{"formula": "Hf2ZnGe2As2", "sg": "No. 115", "case": "compare: mixture", "xc": "LDA", "DFT-LDA bandgap Eg [eV]": 0.00}